rev-vdW-DF2 run on bilayer of WSSe (S-W-Se from the bottom) on WSSe (Se-W-S from the bottom) in AbA AbA stacking, out-of-plane pressure of 4 GPa, stacking labeled bottom to top, anions in uppercase (remark: not checked against measurements; sensitive to the choice of valence shells) finished: energy (enthalpy) difference with respect to the AbA BcB configuration = 208.86 meV per unit cell, interlayer distance between facing atomic planes = 3.271 Å